Cu$_3$SnSeS$_3$ (space group Cm, no. 8)
functional: r2SCAN meta-GGA
R at λ = 450 nm: 22 %
R at λ = 550 nm: 22 %
R at λ = 633 nm: 23 %
R at λ = 650 nm: 23 %